Calculated properties

Crystal, Space group, Case, Method, Lattice constant a [Å], Lattice constant c [Å], Mean distance from the doped site to its 8 nearest neighbours [Å], Change in volume per atom [%]
IrIn6, P4/mmm, "Cu substituting for Ir, 1 in 4", DFT (r2SCAN), 4.568, 8.060, 2.747, -0.275